{"formula": "HfZr3C2As2", "sg": "P3m1", "xc": "LDA (VWN)", "N(E) within ~0.2 eV of EF [states/eV per atom]": 0.563}
{"formula": "AgRhSe₂", "sg": "R3m", "xc": "PBEsol", "N(E) within ~0.2 eV of EF [states/eV per atom]": 0.301, "Fermi velocity averaged over the Fermi surface [10⁵ m/s]": 1.948, "elastic stiffness constant C11 [GPa]": 124.4, "elastic stiffness constant C12 [GPa]": 73.77, "elastic stiffness constant C13 [GPa]": 82.31, "elastic stiffness constant C33 [GPa]": 112.8}
{"formula": "Mg₂AgZn₂Hg", "sg": "C2/m", "case": "+1.5% biaxial strain in the (001) plane", "xc": "r2SCAN", "N(E) within ~0.2 eV of EF [states/eV per atom]": 0.258, "⟨σ∥⟩ (tension positive) [GPa]": 2.181}
{"formula": "KMnSe₂", "sg": "I-4m2", "xc": "HSE06", "N(E) within ~0.2 eV of EF [states/eV per atom]": 0.219, "near-EF spin polarization [%]": 100, "largest single-site spin moment (m_max) [μB]": 4.208}
{"formula": "NbTiCN", "sg": "P-6m2", "case": "on the lattice of NbMoCN", "xc": "LAK", "N(E) within ~0.2 eV of EF [states/eV per atom]": 0.366}
{"formula": "BaCaZn₂Sn₂", "sg": "P-3m1", "xc": "AM05", "remark": "doubtful: it relaxed to a cell whose proportions differ from the given one's by over 8%", "N(E) within ~0.2 eV of EF [states/eV per atom]": 0.220}
{"formula": "Ta₃N₂", "sg": "R-3c", "xc": "LDA", "N(E) within ~0.2 eV of EF [states/eV per atom]": 0.449}
{"formula": "Hf₂MoC₃", "sg": "P-3m1", "xc": "r2SCAN", "N(E) within ~0.2 eV of EF [states/eV per atom]": 0.213, "direction-averaged Drude plasma frequency [eV]": 3.073, "unscreened plasma energy in the basal plane [eV]": 3.127, "bare c-axis plasma frequency ωp,c [eV]": 2.962, "ρ0λ averaged over transport directions [10⁻¹⁶ Ω m²]": 25.18, "(ρλ)_ab [10⁻¹⁶ Ω m²]": 23.25}
{"formula": "LuCoIn₅", "sg": "P4/mmm", "xc": "r2SCAN+rVV10", "N(E) within ~0.2 eV of EF [states/eV per atom]": 0.322}
{"formula": "Y₄Sc₂C₃", "sg": "C2/m", "xc": "WC", "N(E) within ~0.2 eV of EF [states/eV per atom]": 0.923}
{"formula": "Sc₂Co₃Ga", "sg": "R-3m", "xc": "HSE06", "N(E) within ~0.2 eV of EF [states/eV per atom]": 0.458, "GH [GPa]": 52.95, "Hill Young's modulus EH [GPa]": 141.9, "elastic stiffness constant C11 [GPa]": 235.7, "elastic stiffness constant C12 [GPa]": 73.98, "elastic stiffness constant C13 [GPa]": 115.1}
{"formula": "RhCuAl₂", "sg": "Pmmm", "case": "on the lattice of AgCuAl2", "xc": "HSE06", "N(E) within ~0.2 eV of EF [states/eV per atom]": 0.263, "Fermi velocity averaged over the Fermi surface [10⁵ m/s]": 9.951}
{"formula": "Pt₃Ni₂Ag", "sg": "P4/mmm", "xc": "MS0", "N(E) within ~0.2 eV of EF [states/eV per atom]": 0.650, "near-EF spin polarization [%]": -43.45, "largest single-site spin moment (m_max) [μB]": 1.103}
{"formula": "ZrNi₂Si₂", "sg": "I4/mmm", "case": "+1.5% uniaxial strain along [001], other dimensions held", "xc": "LDA (VWN)", "N(E) within ~0.2 eV of EF [states/eV per atom]": 0.610}
{"formula": "CaCo₂Si₂", "sg": "I4/mmm", "case": "-2.4% biaxial strain in the (001) plane", "xc": "PBEsol", "N(E) within ~0.2 eV of EF [states/eV per atom]": 0.411, "strain energy [meV atom⁻¹]": 14.72, "⟨σ∥⟩ (tension positive) [GPa]": -6.826}
{"formula": "TaWSe₃Te", "sg": "P3m1", "case": "+4.5% shear strain between [0001] and [1-100]", "xc": "HSE06+D3(BJ)", "N(E) within ~0.2 eV of EF [states/eV per atom]": 0.426, "strain energy [meV atom⁻¹]": 2.687, "shearing stress (τ) [GPa]": 0.739}
{"formula": "TaAu₅", "sg": "C2/m", "case": "+1.5% biaxial strain in the (001) plane", "xc": "r2SCAN+D3(BJ)-ATM", "N(E) within ~0.2 eV of EF [states/eV per atom]": 0.436, "strain energy [meV atom⁻¹]": 4.172, "⟨σ∥⟩ (tension positive) [GPa]": 2.572}
{"formula": "Zr6C2N", "sg": "P-31m", "xc": "HSE12s", "N(E) within ~0.2 eV of EF [states/eV per atom]": 0.689}
{"formula": "dinickel boride (Ni₂B)", "sg": "I4/mcm", "case": "+1.2% uniaxial strain along [001]", "xc": "rev-vdW-DF2", "N(E) within ~0.2 eV of EF [states/eV per atom]": 0.595}
{"formula": "RhNiCu₂", "sg": "Pmm2", "xc": "optPBE-vdW", "N(E) within ~0.2 eV of EF [states/eV per atom]": 1.169, "Fermi velocity averaged over the Fermi surface [10⁵ m/s]": 2.302, "near-EF spin polarization [%]": -29.77, "largest single-site spin moment (m_max) [μB]": 0.525}
{"formula": "Y2LuGaN", "sg": "P4/mmm", "xc": "optB88-vdW", "N(E) within ~0.2 eV of EF [states/eV per atom]": 0.379}
{"formula": "TaZr₂TiN₂", "sg": "Amm2", "xc": "PBEsol", "N(E) within ~0.2 eV of EF [states/eV per atom]": 0.446, "direction-averaged Drude plasma frequency [eV]": 3.650, "ρ0λ averaged over transport directions [10⁻¹⁶ Ω m²]": 15.86}
{"formula": "Y₂CoNiB₂N₂", "sg": "P-4m2", "xc": "HSE06", "N(E) within ~0.2 eV of EF [states/eV per atom]": 0.310}
{"formula": "Ti₃WRu₂", "sg": "P4/mmm", "xc": "BLYP", "N(E) within ~0.2 eV of EF [states/eV per atom]": 0.668}